Calculated properties

Calculations on ReTa6W3 in P21/m with r2SCAN yield a net spin moment of 0.0 Bohr magnetons per atom. With HSE06+D3, we obtain for AgPPtS2 in Cmc21 a net spin moment of 0.0 Bohr magnetons per atom. Calculations on Ba2WO5 in Pnma with HSE06 yield a net spin moment of 0.0 Bohr magnetons per atom. With r²SCAN+rVV10, we obtain for GeLi2SrTe4 in I-42m a net spin moment of 0.0 Bohr magnetons per atom. With optB86b-vdW, we obtain for ZrTe4 in P21/m a net spin moment of 0.0 Bohr magnetons per atom. Calculations on inverse spinel zinc orthostannate in Imma with r²SCANh yield a net spin moment of 0.0 Bohr magnetons per atom. With HSE06, we obtain for BiMoO4 in Cmcm a net spin moment of 0.1 Bohr magnetons per atom. Calculations on Ca3Sc4O9 in R32 with r2SCAN yield a net spin moment of 0.0 Bohr magnetons per atom. With r²SCAN+U, we obtain for GaVO3 in P63/mmc (remark: the magnetic order is undecided) a net spin moment of 0.4 Bohr magnetons per atom. Calculations on anatase (titanium dioxide) with r2SCAN yield a net spin moment of 0.0 Bohr magnetons per atom. With r2SCAN, we obtain for O7S3Si2Y4 in I41/amd a net spin moment of 0.0 Bohr magnetons per atom. Calculations on clinopyroxene magnesium metagermanate with r²SCAN+U yield a net spin moment of 0.0 Bohr magnetons per atom. With r2SCAN, we obtain for TiVPbC in P-3m1 (remark: the magnetic order is undecided) a net spin moment of 0.0 Bohr magnetons per atom. Calculations on HfZr7 in Immm with r2SCAN yield a net spin moment of 0.0 Bohr magnetons per atom. With r2SCAN, we obtain for O7Ra3Ru in P4/mbm (remark: the magnetic order is undecided) a net spin moment of 0.0 Bohr magnetons per atom. With r²SCAN+rVV10, we obtain for BeCN2 in I-4m2 a net spin moment of 0.0 Bohr magnetons per atom.